First-principles data

c-Si, nearest-neighbor Cl_i–C_Si pair, charge -1, Cs but nearly C3v symmetry, local vibrational mode: the 3rd highest of 3, mainly a stretch of Si-Cl by r2SCAN meta-GGA → harmonic isotope shift ν(¹³C) − ν(¹²C) for substitution of the defect C atom -0.9 cm^-1, isotope shift of the harmonic wavenumber (³⁷Cl in place of ³⁵Cl at the defect's Cl) -8.2 cm-1, Δω_harm (²⁸Si→³⁰Si, one Si at 2.04 Å from defect Cl) -6.8 cm^-1
pristine RuAl (110) facet, surface Ru atom (bonded to 6 Al and 4 Ru, and to Zr of the adsorbate; 0.2 Å below the adsorbate-free surface's top heavy atom) beside intact adsorbed ZrCl4, coverage 1.00 × 10¹⁴ cm⁻² by RPBE ΔSCF on r2SCAN+rVV10 geometries (remark: its lab check passed, but had no case like this) → Ru 3d5/2 chemical shift referenced to the substrate's own Ru 3d5/2 line 0.27 eV
inward migration of fluorine at the aluminum-terminated θ-CuAl2(001) surface, weakest-bound of 7 F adatoms per supercell (9.6 atoms/nm²), from its preferred subsurface site in the top 2.15 Å to its preferred site 2.15 to 5 Å below the surface, others still adsorbed by rev-vdW-DF2 (remark: not checked against measurements; the layer reconstructs the surface, and other reconstructions may be lower; a whole plane shifted sideways, so it may depend on the slab's size; metastable, as a structure with a displaced host atom lies lower; a lower minimum on the outer side makes the barrier from there higher; the saddle leads to a state with a displaced host atom) → preexponential factor A at 300 °C 5.2e+12 s⁻¹
wurtzite GaN [P63mc], Cr on Ga's site by HSE06 hybrid DFT (remark: this method missed its lab check on levels) → ZPL energy for hole capture by the 0 charge state 2.02 eV, relaxation energy E_rel (hole capture, initial charge 0) 0.72 eV, mean phonon energy of the q → q + 1 hole-capture transition with q = 0 76 meV, lower bound on the electron–phonon coupling strength (Huang–Rhys S) for hole capture at defect charge 0 9.5, classical hole capture barrier (q = 0) 0.58 eV, emission peak energy for radiative hole capture in charge state 0 1.30 eV
bond scission step c-[CCCHCHCH]* → c-[CCCCHCH]* + H* on the Sc/Si termination of ScSi(010) (lattice constants c < a < b) by harmonic transition-state theory on optB88-vdW//rev-vdW-DF2 (remark: the same calculation in rev-vdW-DF2 missed its lab check on barriers; the barrier may be too low, as DFT didn't follow the whole path) → log10 of the forward rate coefficient in s⁻¹ at 200 °C -0.9, log10 of the forward rate coefficient in s⁻¹ at 300 °C 1.5, log10 of the forward rate coefficient in s⁻¹ at 400 °C 3.1, log10 k_b (s⁻¹ per site, unit coverages) at 300 °C 2.2
amorphous In-Ga-Zn-O (In:Ga:Zn = 2:2:1), O atom (bonded to 2 In and 1 Ga at 1.84 to 2.15 Å), defect-free, melt-quenched sample 8 by r2SCAN meta-GGA (remark: such values missed their lab check; a learned potential made the glass) → C_Q (e²qQ/h) of ¹⁷O 4.78 MHz, quadrupolar asymmetry 0.78
zinc-blende SiGe [F-43m], interstitial Zn, an ordered alloy, net spin 0 μB at charge +2 and 1 μB at charge +1 by HSE06 hybrid DFT (remark: such values missed their lab check) → 0 K emission peak width (FWHM) for capture of a CBM electron by the +2 charge state 0.04 eV, emission linewidth at 0 K for hole capture by the +1 charge state 0.04 eV
B substituting for Si at the coincidence interface of C54 TiSi2(001) with Ta-terminated WC-type TaN(0001), one solute atom per 1.38 nm², matched at 7:19 surface cells, rotated by 4.2°, TaN strained by -1.2% and -1.8%, with a the shortest axis and c the longest by r2SCAN meta-GGA (remark: not checked against measurements; an idealized interface, with no sites tried inside the TaN; the host has moments that may be an artifact; the conductor would break within itself first) → free-surface segregation energy from a substitutional site in bulk TiSi2 (negative if bound), solute on the TiSi2 fracture surface -2.02 eV
amorphous form of In2O3, O atom (bonded to 4 In at 2.14 to 2.36 Å), defect-free, melt-quenched sample 1 by HSE06 on r2SCAN geometries (remark: such values missed their lab check; a learned potential made the glass) → C_Q (e²qQ/h) of ¹⁷O -2.66 MHz
vapor-phase conversion of Co(CO)3 into Co(SiH3)2(CO)3 via Si2H6 oxidative addition by transition-state theory with Eckart tunneling on ωB97M-V//ωB97X-D3(BJ) (remark: this method missed its lab check on rates; overstated, as the saddle lies below the reactants; may be far slower at low pressure) → common logarithm of the limiting high-pressure reaction probability per collision at 100 °C -2.2, common logarithm of the limiting high-pressure reaction probability per collision at 200 °C -2.8, common logarithm of the limiting high-pressure reaction probability per collision at 300 °C -3.1, common logarithm of the limiting high-pressure reaction probability per collision at 400 °C -3.4
AlCu [C2/m, monoclinic], jump of one matrix aluminum atom into an adjacent vacant aluminum site, 2.88 Å hop from the 2d Al sublattice to the 4i Al site that has Cu as its closest atom at 2.50 Å, along (-0.12, 0, -0.5) in crystal coordinates, cell setting with β = 125° by r2SCAN + a wind-force scattering model (remark: this method missed its lab check) → wind effective valence times resistivity, K, with the current parallel to the atomic jump (negative sign for a wind force along the electron flow) -58 μΩ-cm
monoclinic ZrO2 [P21/c], Sr on Zr's site by r2SCAN meta-GGA (remark: this charge state isn't settled) → strontium Bader net charge at a total defect charge of +2 1.63 e, strontium Bader net charge at a total defect charge of +1 1.57 e
pristine surface of amorphous InGaZnO4, F atom (bonded to W; one of 4 alike) of intact adsorbed WF6, coverage 0.86 × 10¹⁴ cm⁻² by r2SCAN on r2SCAN+rVV10 geometries (remark: one small patch, and a learned potential made the glass; partly dissociated, with a bond stretched by over 18%; a bond of the surface opens) → Bader charge on F in the ground state -0.56 e, CLS_max − CLS_min for F 1s over like atoms (initial state) 0.50 eV
cyclo[C(CHCH2)CHCHCHCH](ads) + O(ads) → cyclo[C(CHCH)CHCHCHCH](ads) + OH(ads) on Ir(211) by RPBE//rev-vdW-DF2 (remark: not checked against measurements) → ΔE_rxn (species adsorbed separately) 0.58 eV
amorphous SiO2 with 4.1 OH/nm², MoO2Cl2 adsorbed on a full inhibitor layer of 2,2,6,6-tetramethyl-3,5-heptanedione (enol) (bound by Hthd + OH* → C11H19O2* + H2O; 1.4 per nm²), less one molecule per cell,, supercell area of 1.45 nm² by transition-state theory on HSE06-D3(BJ)//r2SCAN+rVV10 (remark: not checked against measurements; one patch of a glass that a learned potential made; the slab has a lower form; with estimated vibrations) → k_B T² d ln k_des/dT for molecular desorption at 400 °C 1.00 eV, log10(k_des/s⁻¹) for molecular desorption at 250 °C 8.2, log10(k_des/s⁻¹) for molecular desorption at 400 °C 10.4, log10(k_des/s⁻¹) for molecular desorption at 550 °C 11.8
4H-SiC, nearest-neighbor H_i–v_C pair, 4H polytype, charge 0, spin 1/2, on the quasi-cubic site of C, about Cs symmetry, nucleus: C with 4 Si at 1.88 to 1.90 Å, 1.9 Å from the atom with the most spin by PBEsol on HSE06 geometries → ¹³C isotropic hyperfine parameter a_iso 25.5 MHz, dipolar part of the ¹³C hyperfine interaction, (A∥ − A_iso)/2 3.94 MHz, Voronoi atomic spin population ρ 0.048 electrons